Computed values

orthorhombic BaNCOI (001) surface (Pnma), 17.7-Å-thick slab | WC | calculated band gap 4.00 eV
PtSSe (Cm), I substituting for Se (site 3 of 4), 25% I | HSE06+D3(BJ) | calculated gap between filled and empty levels 0.000 eV
tetragonal Ba2SnBi2 (100) surface (P4/mbm), 12.6-Å-thick slab | HSE (remark: doubtful) | density of states within about 0.2 eV of the Fermi level 0.239 states/eV per atom
tetragonal Hf2Pt2InBi (I-42d), neutral Bi-on-Pt antisite defect, 24-atom supercell, referenced to the pure elements | SCAN (remark: doubtful: it includes the strain energy of another functional's geometry) | formation energy 6.73 eV
monoclinic PtCuAl4 (100) surface (C2/m), 13.4-Å-thick slab | HSE | calculated band gap 0.00 eV
tetragonal CoPt4 (I4/m) | HSE (remark: doubtful: it includes the strain energy of another functional's geometry) | formation energy -0.27 eV/atom
tetragonal Ti12ZnGa3 (P4/mmm), In at the Ga position (site 2 of 2), 1 of 6 replaced | GGA-PBEsol | substitution energy 0.88 eV
triclinic RuSi4P4 (P1), As at the P position (site 4 of 4), 1 of 24 replaced | optB88-vdW (remark: doubtful: it includes the strain energy of another functional's geometry) | substitution energy 0.59 eV
Ti4CO5 (P-1), neutral O vacancy (site 1 of 3), 30-atom cell | WC | density of states within about 0.4 eV of the Fermi level 0.391 states/eV per atom
orthorhombic RaAg2SnS4 (I222) | HSE | volume 26.6 Å³/atom
hexagonal PtAu (P6_3/mmc), neutral Au-on-Pt antisite defect, 48-atom cell, Pt-rich growth conditions | vdW-DF3-opt2 (remark: doubtful: it includes the strain energy of another functional's geometry) | formation energy -0.10 eV
orthorhombic LaZnSi (Cmcm) | rev-vdW-DF2 | density of states within about 0.4 eV of the Fermi level 0.613 states/eV per atom
hexagonal potassium chromite (KCrO2) (P6_3/mmc), neutral Cr-site vacancy, supercell size: 32 atoms | GGA-PBEsol (remark: not the ground state) | mean outward shift of the defect site's first shell of neighbours 0.178 Å | largest shift of a host atom 0.220 Å
tetragonal LaYBi (P4/nmm) | SevenNet-l3i5 (machine-learned potential) | shear modulus (Hill average) 11.90 GPa | Young's modulus (Hill average) 33.14 GPa | elastic constant C11 58.55 GPa | elastic constant C12 51.51 GPa | elastic constant C13 37.68 GPa | elastic constant C33 97.18 GPa
monoclinic Ba5Sb2O2 (C2/m) | r²SCAN (remark: doubtful) | hole mass (harmonic mean over directions) 1.466 m_e
tetragonal IrCoZn (I4mm) | r²SCAN | density of states within about 0.4 eV of the Fermi level 0.706 states/eV per atom | spin polarisation near the Fermi level -22.08 % | largest spin moment on one atom 1.818 μB
LaZn2Al2 (I4/mmm), neutral Zn-on-La antisite, 25-atom cell | GGA-PBEsol | mean outward shift of the defect site's first shell of neighbours -0.002 Å | largest shift of a host atom 0.056 Å
tetragonal Fe2IrCo2NiGa2 (P-4m2), neutral Ni-on-Ga antisite defect, supercell size: 32 atoms | BEEF-vdW | density of states within about 0.4 eV of the Fermi level 0.672 states/eV per atom | spin polarisation near the Fermi level -38.77 % | largest spin moment on one atom 2.784 μB
beta-boron trioxide (010) surface, 4.6-Å-thick slab | HSE | electron affinity 0.85 eV
hexagonal FeCo5 (10-10) surface (P-62m), 3.7-Å-thick slab | r²SCAN | work function 4.49 eV
monoclinic TaNbAs2Se2 (C2/c) | r²SCAN+SOC | calculated band gap 0.00 eV
monoclinic Rb2CaSn2Se4 (100) surface (C2/m), 7.7-Å-thick slab | GGA-PBEsol | electron affinity 3.13 eV
Heusler HfNi2Sn, W at the Hf position, 1 of 8 replaced | r²SCAN+SOC (remark: doubtful) | substitution energy 2.71 eV
orthorhombic Ti4MoSi3 (Cmmm), neutral O at an interstitial site, 32-atom supercell, referenced to the pure elements | SCAN+rVV10 (remark: doubtful: it includes the strain energy of another functional's geometry) | formation energy -3.70 eV
hexagonal ordered CaMg0.5Zn1.5 (P6_3/mmc), neutral Zn-on-Ca antisite defect, 36-atom supercell, referenced to the pure elements | r²SCAN | formation energy 0.76 eV
hexagonal SrPtCu4 (P-6m2) | DFT-LDA | density of states within about 0.4 eV of the Fermi level 0.283 states/eV per atom
triclinic CsPH (P1), neutral H-site vacancy (3-fold site), 36-atom supercell, referenced to the pure elements | PET-OMat-S (machine-learned potential) | formation energy 0.68 eV
orthorhombic Sc2Mn2SiGe (Pmn2_1) | HSE (remark: not the ground state) | volume 17.8 Å³/atom
orthorhombic nickel selenite (NiSeO3) (Pnma), (100) surface, 11.7-Å-thick slab | GGA-PBEsol (remark: not the ground state; doubtful: the gap is so narrow that the bands may be crossed or inverted) | calculated band gap 0.13 eV
cubic Zr4Ni7Ge6 (Im-3m), Sb at the Ge position, 1 of 12 replaced | PET-OMat-S (machine-learned potential) | substitution energy 0.61 eV
orthorhombic RbLi2F3 (Immm) | GGA-PBEsol | shear modulus (Hill average) 17.30 GPa | Young's modulus (Hill average) 46.40 GPa | elastic constant C11 75.99 GPa | elastic constant C12 73.62 GPa | elastic constant C13 15.27 GPa
CaPd6Cu6 (C2/m), neutral Pd-on-Cu antisite (site 2 of 2), 26-atom cell | HISS (remark: doubtful: the average over energy may be far from the value at the Fermi level itself, and can even change the other way) | density of states within about 0.4 eV of the Fermi level 0.199 states/eV per atom